RuIn3, (100)-oriented slab, approximately 7 Å thick, with Pb on the outermost In sites by r2SCAN → density of states within about 0.2 eV of the Fermi level 0.749 states/eV per atom
Co2AsTe2 (P63/mmc), sheet, 2 layers by HSE03 (remark: doubtful) → work function 4.99 eV
AuSnBi (11-20) (P3m1), 10.5-Å-thick slab by PBEsol → surface energy 0.60 J/m2
Ruddlesden–Popper Ca3Mn2O7 (Cmc2_1), F(O) (site 3 of 4), 1 out of 28 by PBEsol (remark: not the ground state; doubtful: the moment doesn't fit the electron count, so bands are partly filled on this k-mesh) → net spin moment of the cell 24.56 μB, largest spin moment on one atom 2.565 μB
Ta2NbWCo2 (Fmm2) by optPBE-vdW → theoretical band gap 0.00 eV
InGaZnO4 (R3m), Ir substituting for Ga, 1 in 4 by PBEsol+U (remark: doubtful: differences from other cells or methods may come from unequal k-meshes, smearings or other settings) → largest spin moment on one atom 1.363 μB
alpha-CaH2, neutral Va(Ca), 24-site supercell, μ_Ca at the Ca-rich limit by PBEsol → formation energy 3.85 eV
SrZn2 (P6_3/mmc), Mg(Zn) (6-fold site), 1 out of 24 by HSE06 → density of states within about 0.4 eV of the Fermi level 0.465 states/eV per atom
beta-ZnMoO4, Ge(Mo), 1 out of 4 by PBEsol → theoretical gap between filled and empty levels 0.000 eV
Cd2SeTe (I-42d) by r2SCAN → bulk modulus 46 GPa
RhPdZnGa (110) (P4mm), 6.4-Å-thick slab by r2SCAN → mean distance to the nearest neighbour 2.545 Å, distance between the film's outermost nuclei 4.539 Å, shortest distance between two atoms 2.456 Å
Cd5S4Se (11-20) (R-3m), 3.8-Å-thick slab by HSE06 → theoretical band gap 1.88 eV
Hf2VS6 (R-3), 2D form, 1-layer-thick film by rVV10 → cleavage energy 0.41 J/m2
IrRh4 (R-3m), (10-11) surface, 6.9 Å film by PBEsol → density of states within about 0.2 eV of the Fermi level 1.588 states/eV per atom
TiMo2NbC4 (P-1), neutral Va(C) (next to 3 Mo, 2 Nb and 1 Ti), 32-atom cell, μ_i = μ_i(pure element) by PET-OMat-S (machine-learned potential) → formation energy -0.49 eV
CrIr5 (P4/mmm), Ru(Ir) (site 2 of 3), 1 out of 45 by MS-PBEl (remark: doubtful: it includes the strain energy of another functional's geometry) → substitution energy -0.16 eV